First-principles data

When a two-dimensional (2D) nanosheet of PtSSe is calculated with DFT-PBE (remark: doubtful), the electron affinity is 4.08 eV.
We ran DFT-r2SCAN on AlAs<sub>2</sub>Ga<sub>2</sub>Sb [P3m1] and found that its formation energy is -0.36 eV per atom.
When AlGaLi<sub>2</sub>O<sub>4</sub> [C222<sub>1</sub>] ((001) plane strained biaxially by +1%) is calculated with DFT-PBE, the computed smallest direct gap is 3.782 eV.
When CoNiSi<sub>4</sub> [R-3m] ((0001) plane strained biaxially by +1%) is calculated with DFT-PBEsol, the volume is 12.8 Å³ per atom.
We ran DFT (LDA) on SiO2 [I41/amd] (remark: doubtful: it includes the strain energy of another functional's geometry) and found that its formation energy is -3.22 eV per atom. As measured, SiO2 (phase not stated) has a formation enthalpy of -910.9 kJ/mol (298 K).
When Cd2Mg2S3Te [Pmmm] (at 4 GPa) is calculated with DFT-r2SCAN, the density of states within about 0.2 eV of the Fermi level is 0.054 states/eV per atom.
We ran MACE-MPA-0 (machine-learned potential) on CoMnNi<sub>6</sub> [P4/mmm] and found that its elastic constant C44 is 127.8 GPa.
When O<sub>5</sub>TiW [Pmn2<sub>1</sub>] ((001) plane strained biaxially by +1.6%) is calculated with DFT-PBE, the electron effective mass is 0.99 electron masses.